First-principles data

formula & system & method & deformation energy of the surface [eV] & deformation energy of the adsorbate [eV] & interaction energy of the deformed adsorbate and surface [eV] & nonlocal dispersion term of the adsorption energy [eV] & zero-point energy change on adsorption [eV] & highest harmonic wavenumber of the adsorbate [cm-1] \\
\hline
AlCl3 adsorbed on α-cristobalite SiO2(101) with 4.9 × 10¹⁴ single silanols per cm² & associative (non-dissociative) adsorption at 0.61 nm⁻² & r²SCAN+rVV10 & 0.46 & 0.42 & -2.60 & -0.24 & 0.03 & 574 \\